r2SCAN+rVV10 run on Cs2Ag2HfS4 [C222, #21] finished: F_vib(50 K) = 26 meV/atom, F_vib(100 K) = 19 meV/atom, F_vib(200 K) = -8 meV/atom, F_vib(298 K) = -46 meV/atom, F_vib(600 K) = -205 meV/atom, F_vib(1000 K) = -475 meV/atom